compound & system & functional & remark & result \\
\hline
surface reaction CH$_{3}$CH(CH$_{3}$)OH(ad) → CH$_{3}$C(CH$_{3}$)OH(ad) + H(ad) on ethylbenzene-modified Ru(0001) (1.3 molecules nm⁻²) & 1.59 nm² cell, PhEt: ethylbenzene & rev-vdW-DF2 & this method missed its lab check on clean surfaces' barriers & activation barrier relative to the adsorbed reactant 0.76 eV \\
the reaction Ir(C2H4)2(acac)* → Ir(C2H4)2* + acac* on Ir(211) precovered with 6.6 CH3 per nm² & 1.82 nm² cell, acac: acetylacetonate & optB88-vdW//rev-vdW-DF2 & the same calculation in rev-vdW-DF2 missed its lab check on clean surfaces' barriers; the barrier may be far too high, as the path may not begin at the reactant's lowest pose; DFT didn't follow the whole path & activation barrier relative to the adsorbed reactant 1.02 eV \\
elementary step *CH$_{3}$CH$_{2}$OH → *CH$_{3}$CHOH + *H on Rh(111) in the presence of 1.9 adsorbed MeCp per nm² & slab area 1.57 × 10⁻¹⁴ cm² per cell & RPBE//rev-vdW-DF2 & the reactant is unbound in this method, so this means little & activation barrier relative to the adsorbed reactant 0.80 eV \\
the reaction CN* → C* + N* on Mo(321) precovered with 9.0 C per nm² & 1.11 nm² cell & rev-vdW-DF2 & this method missed its lab check on clean surfaces' barriers; the surface itself rearranges; the search may have missed a lower arrangement of the layer; may include a further rebuilding of the surface & activation barrier relative to the adsorbed reactant 1.46 eV; reverse reaction barrier with respect to separately adsorbed products 2.17 eV; transition-state energy relative to that on the clean surface, both referenced to the gas phase 0.93 eV \\
the reaction AlF2* → AlF* + F* on Al/Ru-terminated RuAl(110) & - & r2SCAN+rVV10//rev-vdW-DF2 & the same calculation in rev-vdW-DF2 missed its lab check; the slab's lower magnetic state isn't used; the top lies below the separated reactants or products & activation barrier relative to the adsorbed reactant 0.42 eV \\
reaction Al(Me-amd)Cl* → AlCl* + Me-amd* on Al-terminated NiAl(100) & Me-amd: N,N'-dimethylacetamidinate & rev-vdW-DF2 & this method missed its lab check & activation barrier relative to the adsorbed reactant 0.66 eV \\